{"formula": "CuY₃Ge₃", "sg": "C2/m", "xc": "r2SCAN", "stiffness matrix element C44 [GPa]": 76.6, "stiffness matrix element C55 [GPa]": 48.4, "stiffness matrix element C66 [GPa]": 60.8, "stiffness matrix element C15 [GPa]": -7.7, "stiffness matrix element C25 [GPa]": 7.5, "stiffness matrix element C35 [GPa]": 0.2}
{"formula": "Ga₂ScCa", "sg": "Amm2", "xc": "r2SCAN", "number of 3d electrons per scandium atom in filled states": 1.6, "occupied Sc 3d band centre relative to E_F [eV]": -1.15, "number of 4s electrons per gallium atom in filled states": 1.3, "occupied Ga 4s band centre relative to E_F [eV]": -6.05, "number of 4p electrons per gallium atom in filled states": 2.8, "occupied Ga 4p band centre relative to E_F [eV]": -1.76}